A 2D sheet of SbSe2 [#12] (1 ML) was studied in HSE06+D3, where its cleavage energy equals 0.24 J m⁻².
Pt6Al3In5Si [R3] was studied in r²SCAN, where its atomic volume equals 18.3 A^3/atom.